First-principles data

r²SCAN+rVV10 gives monoclinic ordered Zr0.5Ti0.5SeS (P2/m) a mean atomic volume of 22 Å^3/atom. PET-MAD-S 1.6 (machine-learned potential) gives triclinic In2MgS2Se2 (P1) a polycrystalline transverse sound velocity of 1.988 km s⁻¹ and a θD from elastic constants of 219.3 K. DFT (r2SCAN) predicts that monoclinic PbSi5 (C2/m) has a length of lattice vector a of 17.62 Å, a unit cell dimension b of 3.997 Å, a lattice parameter c of 8.008 Å, a mass density of 4.204 g/cc, a mean nearest-neighbour (NN) spacing of 2.396 Å and a conventional-cell β of 103.1 degrees. r²SCAN-L predicts that orthorhombic Nb2PdSi2 (Immm) (uniaxial strain ε = -1.5% along [100]) has a mean atomic volume of 15 Å^3/atom. r²SCAN+D3(BJ)-ATM gives VZr2 (P6/mmm) a mean atomic volume of 20 Å^3/atom. BEEF-vdW predicts that Rb (Im-3m) has a D(E) averaged from about 0.2 eV below to about 0.2 eV above EF of 0.908 states/eV per atom and a mean Fermi velocity ⟨vF⟩ of 7.413 10⁵ m/s. DFT (r2SCAN) gives rhombohedral BaLuTe2 (R-3m) a mean atomic volume of 34 Å^3/atom. mBEEF predicts that Ce2TeH4 (R-3m) has a D(E) averaged from about 0.2 eV below to about 0.2 eV above EF of 1.875 states/eV per atom, an electron spin polarization in an energy window around EF of 100 % and a largest local magnetic moment (spin contribution) of 0.904 μ_B.